Calculated properties

## MnTi3(PO4)6 (R3)
r²SCAN+U results
Poisson ratio: 0.16
universal anisotropy index A^U: 0.88

## V3Fe4Al (Pmmm)
r2SCAN meta-GGA results
Poisson ratio: 0.16
incompressibility K: 90.5 GPa

## Ti2Mn3Co (R-3m)
r2SCAN meta-GGA results
Poisson ratio: 0.02
universal anisotropy index A^U: 0.13

## Cr5Si (Cmmm)
r2SCAN meta-GGA results
Poisson ratio: 0.13
incompressibility K: 108 GPa
universal anisotropy index A^U: 0.11

## Ti4Mn3Fe (P4/mmm)
r2SCAN meta-GGA results
Poisson ratio: 0.24
incompressibility K: 99.1 GPa
universal anisotropy index A^U: 0.17

## V5S8 (P312)
r²SCAN+rVV10 results
Poisson ratio: 0.18
universal anisotropy index A^U: 0.70